- 4H-SiC (space group #186), vacant carbon site neighboring a vanadium-on-silicon substitution, 4H polytype, charge -2, spin 1/2, on the hexagonal site of C and the quasi-cubic site of Si, about Cs symmetry, nucleus: Si with 4 C at 1.85 to 1.90 Å, 2.99 Å from the atom with the most spin, mean of 2 alike: PBEsol on HSE06 geometries net spin on the atom (in its Voronoi cell) 0.008 electrons